Simulation summary

ordered ZnSe0.2Te0.8 (I-4m2) by GGA-PBEsol → bulk modulus 53 GPa
ordered HfSe1.25S0.75 (Pm) by PET-MAD-S 1.6+D3(BJ) (machine-learned potential) → bulk modulus 34 GPa
PtCoTi4 (P4/mmm) by MACE-MPA-0 (machine-learned potential) → bulk modulus 173 GPa
MnPd2Ga (I4/mmm) by MACE-MPA-0 (machine-learned potential) → bulk modulus 143 GPa
InCoSr (Pnma), at the lattice parameters of SrIrIn by r²SCAN → bulk modulus 44 GPa
AlNiW (Cmmm) by SevenNet-l3i5 (machine-learned potential) (remark: doubtful: it relaxed to a cell whose proportions differ from the given one's by over 8%) → bulk modulus 188 GPa
Nb2W3 (R-3m) by PET-OMAD-S (machine-learned potential) → bulk modulus 233 GPa
NiTiSc (P-62m) by PET-OMat-S (machine-learned potential) → bulk modulus 103 GPa